InGa3P4 (R3m), biaxially strained by +1.5% in the (0001) plane
functional: GGA-PBEsol
directional harmonic mean hole mass ⟨1/m_h*⟩⁻¹: 0.200 m_e
total energy per atom referenced to zero strain: 4.816 meV atom⁻¹
mean in-plane stress σ_∥ (positive = tensile): 2.450 GPa

BaSrTi2O6 (R3m)
functional: GGA-PBE
directional harmonic mean hole mass ⟨1/m_h*⟩⁻¹: 1.374 m_e

YAlTaNbO8 (P2), [010] axis strained by +2%, remaining dimensions unchanged
functional: GGA-PBEsol
directional harmonic mean hole mass ⟨1/m_h*⟩⁻¹: 1.957 m_e
total energy per atom referenced to zero strain: 3.019 meV atom⁻¹
uniaxial stress σ (positive in tension): 4.226 GPa

Al3AsSb2 (Imm2)
functional: GGA-PBEsol
directional harmonic mean hole mass ⟨1/m_h*⟩⁻¹: 0.192 m_e
Voigt–Reuss–Hill shear modulus: 31.61 GPa
Young's modulus (Voigt–Reuss–Hill average): 80.43 GPa
polycrystalline Poisson's ratio ν (Hill average): 0.273
H_V (empirical estimate): 4.772 GPa

CuGaC2O6 (R-3)
functional: GGA-PBE
remark: doubtful
directional harmonic mean hole mass ⟨1/m_h*⟩⁻¹: 5.686 m_e

Mg2ZnSTe2 (P3m1)
functional: GGA-PBE
directional harmonic mean hole mass ⟨1/m_h*⟩⁻¹: 0.365 m_e

ScIn2AlN4 (P4mm), uniaxial strain ∥ [110]: +2.4%
functional: MS2
directional harmonic mean hole mass ⟨1/m_h*⟩⁻¹: 0.689 m_e

ScGa2Al2N5 (P1)
functional: GGA-PBE
directional harmonic mean hole mass ⟨1/m_h*⟩⁻¹: 0.571 m_e
E − E(C2/m ordering): 11.26 meV atom⁻¹

gamma-P3N5 (Imm2), biaxially strained by +2.4% in the (001) plane
functional: PBEsol+D3(BJ)
directional harmonic mean hole mass ⟨1/m_h*⟩⁻¹: 0.967 m_e
total energy per atom referenced to zero strain: 17.70 meV atom⁻¹
mean in-plane stress σ_∥ (positive = tensile): 12.66 GPa

Na7AgB4O10 (P1)
functional: PBE+D3
remark: doubtful
directional harmonic mean hole mass ⟨1/m_h*⟩⁻¹: 8.362 m_e

Pb3ZrTi2O9 (Cmmm)
functional: mBJ
remark: doubtful
directional harmonic mean hole mass ⟨1/m_h*⟩⁻¹: 0.610 m_e

Sc3GaO6 (R3), in the unit cell of In3GaO6
functional: LDA
directional harmonic mean hole mass ⟨1/m_h*⟩⁻¹: 1.176 m_e

SnPb4SeTe4 (R3m)
functional: revTPSS
remark: doubtful
directional harmonic mean hole mass ⟨1/m_h*⟩⁻¹: 0.124 m_e

hexagonal MoTe2
functional: r2SCAN+rVV10
directional harmonic mean hole mass ⟨1/m_h*⟩⁻¹: 1.348 m_e

ScInAlN3 (P3m1)
functional: GGA-PBE
directional harmonic mean hole mass ⟨1/m_h*⟩⁻¹: 0.625 m_e

Mg2LaSbO6 (R-3)
functional: GGA-PBE
directional harmonic mean hole mass ⟨1/m_h*⟩⁻¹: 2.241 m_e

Al4P3As (R3m), [1-100] axis strained by -3%, remaining dimensions unchanged
functional: GGA-PBE
directional harmonic mean hole mass ⟨1/m_h*⟩⁻¹: 0.339 m_e
total energy per atom referenced to zero strain: 9.347 meV atom⁻¹
uniaxial stress σ (positive in tension): -4.636 GPa

In3Al2Sb5 (C2)
functional: PBE+D3(BJ)
directional harmonic mean hole mass ⟨1/m_h*⟩⁻¹: 0.065 m_e

Sc2InAl2N5 (I4/mmm)
functional: GGA-PBEsol
remark: doubtful
directional harmonic mean hole mass ⟨1/m_h*⟩⁻¹: 0.327 m_e

Sc2GaAlN4 (R3m), at 3 GPa
functional: GGA-PBE
directional harmonic mean hole mass ⟨1/m_h*⟩⁻¹: 0.659 m_e

Zn5HgTe6 (P3m1)
functional: BLYP
directional harmonic mean hole mass ⟨1/m_h*⟩⁻¹: 0.222 m_e

Y3InGaN5 (R3m)
functional: LDA
directional harmonic mean hole mass ⟨1/m_h*⟩⁻¹: 0.659 m_e

Na2PdC2 (P-3m1)
functional: WC
remark: doubtful
directional harmonic mean hole mass ⟨1/m_h*⟩⁻¹: 0.756 m_e

Mo4S5Se3 (P3m1)
functional: PBE+D3(BJ)
directional harmonic mean hole mass ⟨1/m_h*⟩⁻¹: 0.948 m_e